DFT results

binary-encounter-Bethe (BEB) theory on Hartree-Fock orbitals with an ωB97M-V threshold predicts that gaseous Rh(EtCp)(C2H4) (name: (ethylcyclopentadienyl)(ethylene)rhodium) (remark: not checked against measurements; Hartree-Fock's electronic state may differ from DFT's) has an electron-impact TICS at 50 eV of 25.5 Å², an electron-impact TICS at 70 eV of 27.0 Å², an electron-impact TICS at 100 eV of 26.4 Å², an electron-impact TICS at 200 eV of 21.1 Å², an electron-impact TICS at 500 eV of 12.5 Å² and an electron-impact TICS at 1000 eV of 7.58 Å².
r2SCAN-D4//ωB97X-D3(BJ) gives Rh(PF3)(g) dissociating to Rh(g) and PF3(g) (remark: not checked against measurements; a ground state's spin is unsure; an atom's spin-orbit lowering may be too small) an energy required to break the bond at T = 0 K of 2.33 eV.
optB88-vdW//rev-vdW-DF2 gives *CHCCHC + *O → *CCHCC + *OH on Co(0001) (remark: not checked against measurements) an energy change of the surface reaction, each species adsorbed on its own of 0.67 eV.
DD-RSH-CAM predicts that Co on Zn's site in ZnInGaO4 (R3m) (remark: this method missed its lab check on levels) has a zero-phonon line (ZPL) for hole capture at q = 0 of 2.60 eV, a reorganization energy for hole capture by the q = 0 defect of 1.21 eV, an average phonon energy for hole capture in charge state 0 of 67 meV, a Huang–Rhys factor (lower bound) for hole capture in the 0 charge state of 18.0, a classical NMP hole-capture barrier (initial charge state 0) of 0.40 eV and a photoluminescence peak energy for radiative recombination of a valence-band hole with the defect in charge state 0 of 1.39 eV.
transition-state theory on r2SCAN+rVV10 gives the reaction HfCp(NMe2)3 → C11H22HfN3* + H* (by C-H scission; HfCp(NMe2)3 = (cyclopentadienyl)tris(dimethylamido)hafnium) at a full inhibitor layer of methanesulfonic acid (bound by MeSO3H → CH3SO3* + ½ H2; 5.4 per nm²), less one molecule per cell, on Cu(111) (clean surface) (1.48 nm² cell, gas at 10 Pa) (remark: not checked against measurements; an unconfirmed saddle; the inhibitors move aside, over an unknown barrier; the reference layer relaxed to a lower form; with estimated vibrations) a kB T² d ln k/dT for the reaction from the adsorbed state at 250 °C of 0.49 eV, a log10 of the prefactor of the reaction from the adsorbed state in s⁻¹ at 250 °C of 12.7, a decadic logarithm of the rate coefficient in s⁻¹ for reaction out of the adsorbed state at 250 °C of 8.0, a log10(k_rev/s⁻¹) at 250 °C of 3.9 and a log10 γ (γ = reaction probability per collision) at 250 °C of -3.9.
DFT-r2SCAN predicts that Bi on Ga's site in beta-Ga2O3 (C2/m) (charge +2, on the Ga site with 6 O at 1.94 to 2.07 Å) (remark: such values missed their lab check, which had only other elements) has an initial-state Ga 2p core-level shift (CLS) in binding energy vs. pristine bulk, mean over 4 atoms 3.2 Å from the defect centre of 0.89 eV, an initial-state Ga 2p BE shift vs. pristine bulk (one atom at 3.4 Å from the defect center, lower-valued of 2 distinct environments there) of 0.74 eV and a Ga 2p BE(defective) − BE(pristine), initial state only, 2-atom mean for the higher-valued of 2 kinds of site at 3.4 Å from the defect centre of 0.88 eV.
RPBE on rescaled rev-vdW-DF2 geometries gives S_Al in Al3Ta(110) (Al-terminated, top-plane site) (remark: the same calculation in rev-vdW-DF2 missed its lab check on pure metals) a ΔE for host + H2S(g) → host with S replacing one Al + H2(g) + Al(s) of 0.24 eV and a segregation energy E_seg with respect to the same type of site at a depth of 5.3 Å (negative if this site is favoured) of -1.90 eV.
rev-vdW-DF2 with HSE06 band edges predicts that fluorine in an interstitial position (F(i)) in γ-indium(II) selenide (with the pure elements as reservoirs) (remark: a lower state may be missing; not checked against measurements) has a formation energy (EF = Eg/2) of -2.99 eV and a lowest-formation-energy charge state at midgap of -1 e.
r2SCAN+rVV10//rev-vdW-DF2 gives the reaction CoCl* → Co* + Cl* on Co/Si-terminated CoSi(100) precovered with 15.4 Si per nm² (1.17 nm² cell) (remark: the same calculation in rev-vdW-DF2 missed its lab check on clean surfaces' barriers; the surface itself rearranges; the layer rearranges into a higher form than its reference, and a lower one may exist; the slab's lower magnetic state isn't used) an energy barrier for the surface reaction from the adsorbed initial state of 0.02 eV and a reverse activation energy relative to the separately adsorbed products of 1.30 eV.
rev-vdW-DF2 gives the reaction cyclo[CH2CH2CH2CH2CH2CH2]* → cyclo[CH2CH2CH2CH2CH2CH]* + H* on Si-terminated hexagonal MoSi2(10-11) (remark: this method missed its lab check) an energy barrier for the surface reaction from the adsorbed initial state of 1.52 eV and a transition-state energy relative to the gas-phase reactant of 1.05 eV.
r2SCAN+rVV10 gives the reaction Si2H6(g) + H* → SiH3* + SiH4(g) (exchange with a surface group; the molecule's Si atom gives one of its own H atoms to the leaving group, and takes the surface's) at a surface Si atom on H-covered Si(110) (1.25 nm² cell) (remark: not checked against measurements) an activation energy with respect to the adsorbed reactant of 1.82 eV, an ETS relative to separated reactants of 1.61 eV, an Eb,rev referenced to the adsorbed products of 1.95 eV and an overall energy barrier including desorption (largest rise from any state to a later one) of 1.82 eV.
r2SCAN+rVV10 predicts that hexafluoroacetylacetone (enol) adsorbed on fluorinated wurtzite ZnO(10-10), with 11.9 F per nm² (coverage 0.75 per nm², intact) (remark: the surface is metastable, as it has a lower form; at best metastable, as a reacted form is lower in r2SCAN+rVV10; a bond of the surface opens) has a Bader charge on the adsorbate (net, positive for electron loss) of 0.04 e and an adsorption-induced change in vacuum level, ΔE_vac of -0.86 eV.
r2SCAN+rVV10 predicts that a free-standing (010) slab of polar orthorhombic (Pca21) ZrO2 with 8 cation layers (polar axis c, with 2 × (O replaced by 2 F) on each face per 27 Å² cell) (remark: not checked against measurements) has a surface excess stress parallel to the cell edge of length 5.08 Å (positive values indicate tension) of 0.95 N/m, a surface stress component perpendicular to the 5.08 Å axis (positive in tension) of 1.90 N/m and an absolute off-diagonal component of the surface stress tensor, with one axis along the 5.08 Å cell edge of 0.00 N/m.
DFT-PBEsol predicts that lanthanum-doped wurtzite GaN (16.7% of cation sites) ((0001) film at -3% biaxial strain, one quasi-random Ga40La8N48 cell, uniform polarization reversal through the layered hexagonal structure) (remark: not checked against measurements) has an energy barrier for polarization reversal of 441.0 meV per formula unit, an energy of the switched state relative to the initial state, with the dopant sites unchanged of 10.6 meV per formula unit and a Ps = ΔP/2 along the c axis of 133.2 μC cm⁻².
DFT (LDA) gives a rutile TiO2 supercell (8 formula units) with 1 Zr substituting for Ti ((001) film at -2% biaxial strain, space group C2, the ideal rutile cell's axes a ≤ b, single domain at 0 K and fixed strain) (remark: the same calculation in r2SCAN+rVV10 missed its lab check; functionals disagree on whether it's polar; the cell is polar, so this may be a frozen ferroelectric's response; undoped rutile TiO2 comes out much too soft) a smallest principal component of the static permittivity tensor of 94.2, a principal static dielectric constant ε2 (ε1 ≤ ε2 ≤ ε3) of 183 and a static dielectric constant εs (largest principal component) of 283.
DFT-r2SCAN predicts that calcium difluoride (Fm-3m) (fluorite-type structure, in tension along [111], other stresses relaxed) (remark: past the first instability in r2SCAN) has a strain perpendicular to both the pulling direction and [1-10] at 12.5% axial extension of -3.4 %, a strain perpendicular to both the pulling direction and [1-10] at 15% axial extension of -3.9 %, a strain perpendicular to both the pulling direction and [1-10] at 17.5% axial extension of -4.3 % and a strain perpendicular to both the pulling direction and [1-10] at 20% axial extension of -4.7 %.
DFT-PBEsol gives Ni at the coincidence interface of Cu(111) with bcc Ta(110) (one solute atom per 0.78 nm², matched at 14:10 surface cells, rotated by 10.2°, Ta strained by 3.1% and -2.7%) (remark: the same calculation in r2SCAN missed its lab check; an idealized interface, with no sites tried inside the Ta; the conductor would break within itself first) a ΔW_sep per solute atom (Rice-Wang), solute on the Cu fracture surface, negative for embrittlement of 0.31 eV.
B2GP-PLYP-D3(BJ)//ωB97X-D3(BJ) gives dissociative electron ionisation of an isolated FeH(CO)2 molecule giving neutral Fe(CO)2, H⁺ and 2 outgoing electrons (remark: not checked against measurements; the double hybrid and the other functionals disagree; a ground state's spin is unsure; spin-contaminated) a thermochemical threshold at 0 K of 15.18 eV.
r2SCAN+rVV10 predicts that S adatom on amorphous HfO2 with 6.7 OH/nm² (coverage 0.84 per nm²) (remark: one small patch, and a learned potential made the glass; a bond of the surface opens) has an E_def,surf of 1.41 eV, an adsorbate-slab interaction energy, excluding deformation energies of -3.62 eV, an Ec^nl contribution to E_ads of -0.19 eV, a change in zero-point energy upon adsorption of 0.05 eV and an ω_max of the adsorbate (harmonic) of 704 cm-1.
rev-vdW-DF2//r2SCAN+rVV10 predicts that gaseous GaF2(CH3) (remark: only r2SCAN+rVV10 has a lab check's verdict) has a dimerisation energy per dimer, negative if bound of -1.54 eV.
RPBE predicts that In at the Σ5 (210)[001] symmetric tilt grain boundary in bcc Mo (one solute atom per 0.89 nm²) (remark: only its sign in r2SCAN was checked against measurements) has a solute-induced change in the work of separation per solute atom in the Rice-Wang model, lowest-energy site on either fracture surface (negative = embrittling) of -1.77 eV.
HSE06-D3(BJ)//r2SCAN+rVV10 predicts that (benzene)(1,3-cyclohexadiene)ruthenium adsorbed on a full inhibitor layer of acetylacetone (enol) (bound by Hacac + NH2* → C5H7O2* + NH3; 3.4 per nm²), less one molecule per cell, on amorphous Si3N4 with 4.3 NH2 and 4.3 NH per nm² (1.16 nm² cell) (remark: not checked against measurements; one patch of a glass that a learned potential made; the slab has a lower form) has an adsorption energy for molecular (undissociated) adsorption, negative if favourable of -0.64 eV.
harmonic transition-state theory on rev-vdW-DF2 gives *CHOH → *HCO + *H over Rh(211) (remark: this method missed its lab check on barriers) a log10(k1/s⁻¹), forward step, T = 200 °C of 9.2, a log10(k1/s⁻¹), forward step, T = 300 °C of 10.0, a log10(k1/s⁻¹), forward step, T = 400 °C of 10.6 and a log10 of the reverse rate coefficient in s⁻¹ per surface site at 300 °C, for unit coverages of the reacting species of 6.4.
RPBE//rev-vdW-DF2 predicts that the reaction H2* → 2 H* on Ir(111) precovered with 9.7 O per nm² (1.03 nm² cell) (remark: the layer rearranges into a higher form than its reference, and a lower one may exist; the barrier may be too high, as the path starts above the reactants' lowest state; a stray imaginary mode, so a lower structure may lie near; the search may have missed a lower arrangement of the layer; DFT didn't follow the whole path) has a reverse activation energy relative to the separately adsorbed products of 0.33 eV.
harmonic transition-state theory on RPBE//rev-vdW-DF2 gives the reaction Ti(CH3)CpCl2* → TiCpCl2* + CH3* on Al-terminated γ-TiAl(110) (remark: may include the slab's own magnetism; the barrier may be far too high, as the path may not begin at the reactant's lowest pose; DFT didn't follow the whole path) a log10 of the reverse rate coefficient in s⁻¹ per surface site at 300 °C, for unit coverages of the reacting species of 0.1.
transition-state theory on rev-vdW-DF2//r2SCAN+rVV10 predicts that HfI4 adsorbed on a full inhibitor layer of pyridine (bound by pyridine → C5H4N* + ½ H2; 4.7 per nm²), less one molecule per cell, on bare W(110) (1.48 nm² cell, gas at 10 Pa) (remark: not checked against measurements; it binds more strongly between the inhibitors; with estimated vibrations) has a log₁₀ of the equilibrium fractional surface coverage of the undissociated molecule at 250 °C, reactions excluded of -6.2.
DFT-HSE06 gives a Si dangling bond (backed by two Si and one O) near the interface of HfO2/SiO2 on Si(001) (0.5 Å into the Si from interface 4, the lower (001) face of Si against SiO2) (remark: one site in one model; this method failed its lab check) an Et − Ev (+1/0), Si of 0.24 eV, a depth of the (+1/0) transition level below the Si conduction band edge of 0.88 eV, a (+1/0) charge transition level above the VBM of amorphous HfO2 of 3.46 eV, a depth of the (+1/0) defect level below the conduction band edge of amorphous HfO2 of 2.10 eV, a (+1/0) charge transition level above the VBM of amorphous SiO2 of 4.02 eV and a depth of the (+1/0) defect level below the conduction band edge of amorphous SiO2 of 3.46 eV.
ωB97M-V//ωB97X-D3(BJ) predicts that the gas-phase dissociative ionization e⁻ + SiH3(OMe) → SiH3 + OCH3⁺ (rearranged) + 2 e⁻ (remark: not checked against measurements) has a thermochemical threshold at 0 K of 11.86 eV.
a collision-limit estimate on CCSD(T)//PBE0-D3(BJ) gives the gas-phase reaction BMe2(dmae) → BMe2 + dmae (dmae: 2-dimethylaminoethoxo) (remark: not checked against measurements) a maximum possible log10 k∞ at 200 °C, k∞ in s⁻¹ of -43.9, a maximum possible log10 k∞ at 300 °C, k∞ in s⁻¹ of -32.4 and a maximum possible log10 k∞ at 400 °C, k∞ in s⁻¹ of -24.4.
DFT (LDA) predicts that lanthanum-doped wurtzite Al0.75Sc0.25N (8.33% of cation sites) (stress-free, one quasi-random Al32Sc12La4N48 cell) (remark: the same calculation in r2SCAN+rVV10 missed its lab check) has an ion-clamped dielectric constant perpendicular to c of 5.75 and an ε∞ parallel to c of 5.91.
DFT-r2SCAN predicts that vacancy-mediated cobalt diffusion in tantalum monocarbide (Fm-3m) (on Ta's site, paired with a vacancy of Ta) (remark: this method missed its lab check) has an activation energy for diffusion with a frozen-in vacancy concentration of 4.26 eV.
LC-ωPBE + transition-state theory with a kT/h prefactor predicts that an unsaturated bond on a Ga atom bonded to three N atoms, close to the interface of Al2O3 on Al0.25Ga0.75N(0001) (0.9 Å into the Al0.25Ga0.75N from interface 1, the Ga face, (0001), of Al0.25Ga0.75N against Al2O3, total charge 0, reaction: Ga• + H2O → Ga-OH + H) (remark: one path at one site in one model; the released atom ends up bonded, not free; not checked against measurements) has a log10 of the ZPE-corrected reverse rate constant in s⁻¹ at 125 °C of 5.7 and a log10 of the ZPE-corrected reverse rate constant in s⁻¹ at 400 °C of 8.9.